Calculated properties

According to r²SCAN+rVV10, the reaction O-H* + O-AlMe2* → (O)2AlMe* + CH4 (later ligand exchange; following O-H* + AlMe3 → O-AlMe2* + CH4; the grafted Al is bonded to one O and one OH of the surface) on α-cristobalite SiO2(101) with a single-silanol surface concentration of 4.9 × 10¹⁴ cm⁻² (cell area 1.63 nm²) has a TS bond length of the new H-C bond of 1.54 Å, a TS bond length of the new Al-O bond of 1.90 Å, a saddle-point distance R(O···H) of the bond broken in the reaction of 1.15 Å, a saddle-point distance R(Al···C) of the bond broken in the reaction of 2.06 Å and a lower bound on the imaginary frequency of the transition state of 1015 1/cm.

At the r²SCAN+rVV10 level, the reaction O-GaMe2* + H2O → O-GaMe(OH)* + CH4 (co-reactant's ligand exchange; following O-H* + GaMe3 → O-GaMe2* + CH4; the grafted Ga is bonded to one O and one OH of the surface) on hydroxylated monoclinic HfO2(-111) surface bearing 2.3 terminal OH and 2.3 bridging OH per nm² (cell area 1.31 nm²) shows a TS bond length of the new H-C bond of 1.32 Å, a TS bond length of the new Ga-O bond of 3.09 Å, a saddle-point distance R(O···H) of the bond broken in the reaction of 1.33 Å, a saddle-point distance R(Ga···C) of the bond broken in the reaction of 2.20 Å and a lower bound on the imaginary frequency of the transition state of 965 1/cm.